Relaxed structures from a DFT study of La on Zr's site next to Sr on Hf's site in HfZrO4 (Pc); polar orthorhombic phase, Hf and Zr in alternate (001) planes

They can include metastable forms, forms that only their symmetry keeps from distorting, and reference structures, such as a clean host or a free molecule. Many lattices were held, and may come from another functional. Learned potentials proposed many of the starting structures, and made any amorphous part.

A supercell with the defect (23 Hf, 1 La, 96 O, 1 Sr and 23 Zr atoms, net moment 1 μB), relaxed in HSE06:
144
Lattice="-5.2731 -10.1022 5.0861 -5.25 5.0511 -10.1482 5.2808 -5.0511 -10.1641" pbc="T T T"
Zr -0.122 -1.195 -17.765
O -1.349 -4.848 -16.493
O -1.371 0.212 -16.444
O -0.702 -2.197 -15.949
Hf 0.207 -3.902 -15.311
Hf -2.419 -6.199 -15.239
Hf -2.404 -1.141 -15.212
O -3.807 -0.188 -13.972
O -3.805 -5.225 -13.92
O -1.141 -4.811 -13.939
O -1.199 0.222 -13.936
O -1.898 -7.224 -13.457
O 0.825 -2.845 -13.452
O -4.503 -2.847 -13.39
O -1.838 -2.174 -13.409
O -4.472 -7.862 -13.132
Zr 2.52 -4.078 -12.769
Zr -2.787 -8.912 -12.671
Zr -0.169 -6.257 -12.687
Zr -2.755 -3.863 -12.665
Zr -0.147 -1.1 -12.673
Zr -2.778 1.196 -12.664
Zr -5.399 -6.211 -12.61
O 3.741 -5.102 -11.509
O -4.045 -10.274 -11.377
O -1.384 -9.912 -11.445
O -4.032 -5.223 -11.362
O 1.142 -5.085 -11.443
O -1.453 -4.901 -11.381
O -4.011 -0.21 -11.414
O -1.376 0.163 -11.405
O 2.275 -2.758 -10.979
O -0.716 -7.229 -10.856
O -5.964 -2.206 -10.902
O -0.587 -2.235 -10.906
O -5.958 -7.214 -10.805
O -3.303 -2.864 -10.847
O -3.3 2.133 -10.82
O -3.294 -7.963 -10.739
Hf -2.513 -11.233 -10.231
Hf 0.175 -8.924 -10.162
Hf -5.084 -8.908 -10.128
Hf -2.479 -6.256 -10.109
Hf 2.819 -6.288 -10.112
Hf 0.06 -3.96 -10.081
Hf -5.081 -3.868 -10.13
Hf -2.42 -1.184 -10.144
Hf -5.053 1.154 -10.139
O -1.335 -9.837 -8.959
O -3.888 -10.295 -8.859
O 1.369 -5.259 -8.916
O -3.845 -5.241 -8.865
O -6.467 -4.872 -8.878
O -1.227 -4.89 -8.861
O -3.79 -0.224 -8.899
O -6.411 0.14 -8.884
O -1.171 0.152 -8.902
O 3.915 -4.988 -8.776
O -2.264 -12.414 -8.551
O 0.783 -2.831 -8.459
O 3.367 -7.313 -8.376
O -7.179 -2.203 -8.398
O -1.877 -2.228 -8.384
O -4.561 -7.925 -8.295
O 0.685 -7.936 -8.342
O -7.191 -7.23 -8.322
O -1.942 -7.187 -8.265
O -4.544 -2.884 -8.346
O -4.564 2.143 -8.347
La -0.099 -11.336 -7.628
Zr -2.795 -8.9 -7.612
Zr 2.499 -8.912 -7.595
Zr -0.14 -6.261 -7.573
Zr -5.431 -6.222 -7.597
Zr -8.066 -3.922 -7.631
Zr -2.798 -3.883 -7.593
Zr 2.495 -3.884 -7.642
Zr -5.416 -1.217 -7.614
Zr -0.14 -1.192 -7.62
Zr -2.785 1.183 -7.641
O -9.159 -5.379 -6.403
O 1.241 -5.199 -6.358
O -4.024 -0.202 -6.36
O -1.41 0.16 -6.366
O -4.037 -10.249 -6.276
O -4.032 -5.241 -6.325
O -1.398 -4.852 -6.331
O -6.637 -4.827 -6.313
O 1.301 -10.147 -6.241
O -1.411 -9.823 -6.226
O -1.581 -12.558 -6.042
O -8.621 -2.628 -6.027
O -3.402 2.208 -5.889
O 1.912 -7.81 -5.81
O -5.992 -7.224 -5.792
O -3.358 -2.871 -5.818
O 1.916 -2.848 -5.828
O -5.961 -2.171 -5.781
O -0.708 -2.215 -5.838
O -3.35 -7.894 -5.744
O -0.695 -7.193 -5.745
Hf -7.734 -6.207 -5.063
Hf -2.453 -6.204 -5.067
Hf -5.1 -3.877 -5.069
Hf 0.193 -3.881 -5.077
Hf -2.437 -1.219 -5.111
Sr 0.112 -13.929 -5.047
Hf -5.103 -8.851 -5.031
Hf 0.225 -8.852 -5.033
Hf -2.5 -11.005 -4.933
O -3.858 -0.248 -3.855
O -1.219 0.127 -3.856
O -1.193 -9.864 -3.763
O -3.833 -5.218 -3.813
O -6.466 -4.872 -3.814
O -1.194 -4.868 -3.823
O -3.864 -10.188 -3.735
O -9.045 -5.319 -3.695
O -1.872 -12.267 -3.323
O -7.156 -7.264 -3.261
O -1.923 -7.197 -3.257
O -4.574 -2.876 -3.264
O -1.918 -2.225 -3.334
O -4.561 -7.886 -3.236
O 0.698 -2.925 -3.249
Zr -2.78 -8.833 -2.453
Zr -5.434 -6.208 -2.517
Zr -0.147 -6.204 -2.543
Zr -2.792 -3.862 -2.544
Zr -0.124 -1.217 -2.522
O -4.04 -10.289 -1.275
O -4.049 -5.227 -1.26
O -1.402 -4.862 -1.268
O -1.423 -9.901 -1.223
O -3.405 -2.817 -0.77
O -3.375 -7.887 -0.701
O -0.705 -2.245 -0.699
O -6.012 -7.229 -0.65
Hf -2.466 -11.291 0.008
Hf -5.104 -8.974 -0.036
Hf -2.418 -6.209 0
O -3.866 -10.402 1.213
O -3.75 -5.132 1.202
O -4.596 -8.187 1.76
